Ir7 Nb1 (#225), in the unit cell of ZrIr7 by rev-vdW-DF2 -> density of states within about 0.2 eV of the Fermi energy 0.817 states/eV per atom
Ca1 Pt2 Y1 (#123) by r2SCAN meta-GGA -> frequency of the lowest Γ-point optical mode (negative values denote imaginary frequencies) 71.26 cm⁻¹
ordered Mg0.25Hg0.75Te (#215) by PET-MAD-S 1.6+D3(BJ) (machine-learned potential) (remark: without LO-TO splitting) -> highest-frequency Γ mode without LO–TO splitting 249 cm⁻¹
Al6 Co1 Ir2 Ti3 (#65), under an applied pressure of 5 GPa by r2SCAN meta-GGA (remark: without LO-TO splitting) -> highest-frequency Γ mode without LO–TO splitting 398 cm⁻¹
Pb3 S1 Se2 (#164) by PET-MAD-S 1.6 (machine-learned potential) -> arithmetic mean of the Voigt and Reuss shear moduli 23.85 GPa, Hill-averaged Young's modulus 61.79 GPa, c11 81.08 GPa, c12 29.15 GPa, c13 41.02 GPa, c33 68.24 GPa
Al1 La1 Mg1 Mn2 (#119) by r2SCAN meta-GGA (remark: doubtful: it relaxed to a cell whose proportions differ from the given one's by over 8%) -> isotropic aggregate V_S 1.974 km/s, Debye temperature derived from elastic moduli 234.0 K
Mo1 Zr5 (#12) by HSE06 hybrid DFT -> volume 21.9 Å^3/atom
Cu2 I4 Mn1 (#121), in the unit cell of Cu2CoI4 by TASK -> net magnetization 0.00 Bohr magnetons per atom